## orthorhombic ordered Mo0.75W0.25Se2 (Imm2), +1.2% biaxial strain in the (010) plane
GFN1-xTB (tight binding) results
calculated smallest direct gap: 1.127 eV

## orthorhombic ordered BaZr0.5Ti0.5O3 (Amm2), +1% biaxial strain in the (100) plane
DFT (PBE) results
energy relative to the unstrained cell: 1.752 meV/atom
mean in-plane stress, positive in tension: 1.910 GPa

## orthorhombic ordered Hg0.5Cd0.5Se0.25Te0.75 (Pmmm)
r²SCAN+rVV10 results
remark: doubtful: it includes the strain energy of another functional's geometry
energy of formation: -0.2 eV/atom

## AlAs, -3% uniaxial strain along [111]
MACE-MPA-0 (machine-learned potential) results
energy relative to the unstrained cell: 8.111 meV/atom
uniaxial stress, positive in tension: -3.649 GPa

## Na2O (Pn-3m)
PW91 results
calculated smallest direct gap: 0.714 eV

## tetragonal La2NiGaSb4 (P-4m2)
DFT (PBEsol) results
volume: 24 Å³/atom

## rhombohedral RuNiSi4 (R-3m), at 2 GPa
LAK results
density of states within about 0.2 eV of the Fermi level: 0.305 states/eV per atom

## trigonal Ti5NbN6 (P-3m1)
SevenNet-0 (machine-learned potential) results
shear modulus (Hill average): 122.8 GPa
Young's modulus (Hill average): 321.4 GPa
elastic constant C11: 442.4 GPa
elastic constant C12: 178.0 GPa
elastic constant C13: 226.4 GPa
elastic constant C33: 374.2 GPa